Computed values

Q: What does r²SCAN give for Ca3Fe5GaAs6 (space group P1)?
A: The atomic volume is 19 Å³/atom.

Q: What does r2SCAN+rVV10 give for Ca3SiO4Br2 (space group P-1)?
A: The atomic volume is 18 Å³/atom.

Task: estimate the r2SCAN+U+rVV10 result for Co3Pt4O8Cl6 (space group P-3).
Answer: atomic volume 16 Å³/atom

Task: estimate the r²SCAN result for CaRhSn2 (space group Cmcm).
Answer: atomic volume 22 Å³/atom

Task: estimate the r2SCAN+rVV10 result for Ba3La2Ge2Se4 (space group R-3m).
Answer: atomic volume 31 Å³/atom

Task: estimate the r²SCAN result for SrBi2O4 (space group C2/m).
Answer: atomic volume 19 Å³/atom

Q: What does r2SCAN+rVV10 give for CsB3Se5 (space group P2_12_12_1)?
A: The atomic volume is 26 Å³/atom.

Task: estimate the r²SCAN result for Ni2In2GaSnO8 (space group Cm).
Answer: atomic volume 12 Å³/atom

Q: What does r²SCAN give for AlSF (space group I-4m2)?
A: The atomic volume is 16 Å³/atom.

Q: What does r²SCAN give for AgAuI2 (space group Cc)?
A: The atomic volume is 36 Å³/atom.

Task: estimate the HSE06+D3 result for MgGe4S2 (space group R-3m).
Answer: atomic volume 21 Å³/atom

Task: estimate the r²SCAN result for Li2Rh3As (space group P4/nmm).
Answer: atomic volume 12 Å³/atom